Zr2MoAu in Fm-3m, +1% biaxial strain in the (001) plane | HSE06 | lowest zone-centre optic mode frequency (negative when imaginary) 123.5 cm^-1
I6MgPb2 in C2/m, No. 12, -1.5% uniaxial strain along [010] | rVV10 | lowest zone-centre optic mode frequency (negative when imaginary) 13.50 cm^-1